Calculated properties

Calculations on an In atom (neighbours O at 2.15, 2.15, 2.15 and 2.31 Å; H at 2.19 Å; nearest metal Ga at 2.89 Å; 1.83 Å from the defect) at an O vacancy holding one H (charge 0; as H on metal; the missing O was bonded to 1 In, 2 Ga and 1 Zn; nearest metals In at 1.8 Å, Ga at 2.0 Å, Zn at 2.2 Å, Ga at 2.5 Å and Ga at 3.5 Å) in amorphous indium gallium zinc oxide with an atomic ratio of In:Ga:Zn = 3:2:1 with HSE06 on r2SCAN geometries (remark: not checked against measurements; a learned potential made the glass; it may ionize in a larger cell; this method's Ga and In couplings were 30 to 70% too small in two measured radicals; the isotropic part lacks core polarization; this form is never the stable one in HSE06) yield an isotropic hyperfine interaction with the indium-115 nucleus of 1423 MHz, a principal hyperfine parameter Aii of ¹¹⁵In (smallest in magnitude) of 1371 MHz, an A_mid(¹¹⁵In) (hyperfine principal value of intermediate magnitude) of 1377 MHz and a ¹¹⁵In hyperfine coupling tensor principal component (largest in magnitude) of 1521 MHz.